PET-OMAD-S (machine-learned potential) run on InBP2 in Pmc2_1 finished: softest optical mode frequency at q = 0 (negative if unstable) = 51.32 cm⁻¹
DFT-PBEsol run on B3 AlAs, +3% strain applied along the [110] axis finished: softest optical mode frequency at q = 0 (negative if unstable) = 343.1 cm⁻¹, direction-averaged optical dielectric constant = 9.655, long-wavelength index of refraction (isotropic average) = 3.107 [experiment: unstrained AlAs (F-43m): electronic permittivity = 8.16 (300 K), refractive index = 2.95 (at 850 nm)]
MACE-MPA-0 (machine-learned potential) run on Ta8MnMo in P-1, pressurized to 10 GPa finished: softest optical mode frequency at q = 0 (negative if unstable) = 107.0 cm⁻¹
MACE-MPA-0 (machine-learned potential) run on LaRhBN in P4/nmm finished: softest optical mode frequency at q = 0 (negative if unstable) = 84.51 cm⁻¹
DFT-PBEsol run on Sr2Pt3Ge in R-3m finished: softest optical mode frequency at q = 0 (negative if unstable) = 79.37 cm⁻¹
DFT (r2SCAN) run on Na2MnSnCl6 in R3, in the Na2MnSnBr6 lattice finished: softest optical mode frequency at q = 0 (negative if unstable) = 39.05 cm⁻¹
AM05 run on CaVZnF6 in P312, +3.6% biaxial strain in the (0001) plane finished: softest optical mode frequency at q = 0 (negative if unstable) = 107.2 cm⁻¹
MACE-MPA-0 (machine-learned potential) run on Cu2ZnGa2Se5 in Cm finished: softest optical mode frequency at q = 0 (negative if unstable) = 47.98 cm⁻¹
PET-OMat-S (machine-learned potential) run on PdHgF6 in R-3 finished: softest optical mode frequency at q = 0 (negative if unstable) = 94.48 cm⁻¹
DFT-PBEsol run on CaLuRh2 in P4/mmm finished: softest optical mode frequency at q = 0 (negative if unstable) = 102.9 cm⁻¹, ab-plane electron-phonon resistivity at room temperature = 3.390 uOhm cm, c-axis resistivity due to electron-phonon scattering at room temperature = 3.582 uOhm cm, total EPC strength λ = 0.093, 300 K electron mean free path = 39.72 nm
PET-MAD-S 1.6 (machine-learned potential) run on LaPt2Zn3 in P6/mmm finished: softest optical mode frequency at q = 0 (negative if unstable) = 83.52 cm⁻¹
DFT (r2SCAN) run on MgCd3S2Se2 in R3m finished: softest optical mode frequency at q = 0 (negative if unstable) = 29.06 cm⁻¹
DFT-PBEsol run on RbOsF6 in R-3m, in the CsOsF6 lattice finished: softest optical mode frequency at q = 0 (negative if unstable) = 22.21 cm⁻¹
DFT-PBEsol run on La2AgAu in Amm2 finished: softest optical mode frequency at q = 0 (negative if unstable) = 66.94 cm⁻¹, 300 K electron mean free path = 4.784 nm
MACE-MPA-0 (machine-learned potential) run on MgSiAs2 in Pna2_1 finished: softest optical mode frequency at q = 0 (negative if unstable) = 60.56 cm⁻¹
hybrid DFT (HSE06) run on SrCoS2O8 in C2/m finished: softest optical mode frequency at q = 0 (negative if unstable) = -77.77 cm⁻¹
hybrid DFT (HSE06) run on CuAl in Pnma finished: softest optical mode frequency at q = 0 (negative if unstable) = 55.56 cm⁻¹
PET-OMat-S (machine-learned potential) run on Ta3Ge2Sn in P3m1 finished: softest optical mode frequency at q = 0 (negative if unstable) = 20.27 cm⁻¹
vdW-DF3-opt1 run on Sr2ScAuO6 in Fm-3m finished: softest optical mode frequency at q = 0 (negative if unstable) = -156.6 cm⁻¹
PET-OMat-S (machine-learned potential) run on SrIrCoSi2 in I-4m2 finished: softest optical mode frequency at q = 0 (negative if unstable) = 134.6 cm⁻¹
PET-MAD-S 1.6 (machine-learned potential) run on RbKAg2Se2 in P4mm finished: softest optical mode frequency at q = 0 (negative if unstable) = 49.42 cm⁻¹
DFT-PBEsol run on In4N2PAs in P3m1 finished: softest optical mode frequency at q = 0 (negative if unstable) = 31.99 cm⁻¹
vdW-DF-cx run on CdSe in Fm-3m, -2.4% biaxial strain in the (110) plane finished: softest optical mode frequency at q = 0 (negative if unstable) = 97.57 cm⁻¹
PET-OMat-S (machine-learned potential) run on half-Heusler ZrRuTe, +2.4% strain along the [111] axis, no transverse cell relaxation finished: softest optical mode frequency at q = 0 (negative if unstable) = 160.6 cm⁻¹
DFT (r2SCAN) run on SrCu2O2 in I4_1/amd, -2% strain applied along the [001] axis finished: softest optical mode frequency at q = 0 (negative if unstable) = 56.04 cm⁻¹, direction-averaged optical dielectric constant = 5.580, long-wavelength index of refraction (isotropic average) = 2.362, optical anisotropy Δn (n_e − n_o) = -0.050
DFT (r2SCAN) run on Ba2AgCu in R3m, -3% biaxial strain in (11-20), no Poisson relaxation finished: softest optical mode frequency at q = 0 (negative if unstable) = 45.31 cm⁻¹
PET-OMat-S (machine-learned potential) run on Ti2AlSn in I-4m2 finished: softest optical mode frequency at q = 0 (negative if unstable) = 141.7 cm⁻¹
DFT (LDA) run on AlSCl in P3m1, +1.5% strain along the [1-100] axis, no transverse cell relaxation finished: softest optical mode frequency at q = 0 (negative if unstable) = 68.81 cm⁻¹
HISS run on α′-Ag3In in Pm-3m, -1% uniaxial strain along [111] (remark: doubtful: the k-mesh, or the interpolation on it, may be too coarse) finished: softest optical mode frequency at q = 0 (negative if unstable) = 95.79 cm⁻¹
DFT-PBEsol run on Ga2GeTe in I-42d finished: softest optical mode frequency at q = 0 (negative if unstable) = 53.68 cm⁻¹
DFT (r2SCAN) run on Na3InP2O8 in C2/m finished: softest optical mode frequency at q = 0 (negative if unstable) = 54.25 cm⁻¹, direction-averaged optical dielectric constant = 2.640, long-wavelength index of refraction (isotropic average) = 1.625
DFT-PBEsol run on Ti3Co2Cu in P4/mmm, under biaxial strain of +3% in the (001) plane finished: softest optical mode frequency at q = 0 (negative if unstable) = 74.09 cm⁻¹